When a (100)-oriented surface of IrPdGe2 (iridium palladium germanide) [Pmn2_1, no. 31] (10.9 Å thin film) is calculated with DFT-r2SCAN, the mean distance to the nearest neighbour is 2.436 Å, the distance between the film's outermost nuclei is 9.103 Å and the shortest distance between two atoms is 2.392 Å.
When a (110)-oriented surface of Mo-Fe-Al compound MoFe2Al [Fm-3m, no. 225] (4.1 Å thin film) is calculated with DFT-PBEsol (remark: not the ground state), the mean distance to the nearest neighbour is 2.352 Å, the distance between the film's outermost nuclei is 2.429 Å and the shortest distance between two atoms is 2.294 Å.
We ran DFT-r2SCAN on a (010)-oriented surface of Hf-Rh-Pd compound Hf4RhPd [Cmmm, no. 65] (10.5 Å thin film) and found that its mean distance to the nearest neighbour is 2.759 Å, its distance between the film's outermost nuclei is 8.439 Å and its shortest distance between two atoms is 2.670 Å.
We ran DFT-HSE06 on the (001) aragonite calcium carbonate surface (15.9 Å thin film) and found that its mean distance to the nearest neighbour is 1.498 Å, its distance between the film's outermost nuclei is 14.74 Å and its shortest distance between two atoms is 1.258 Å.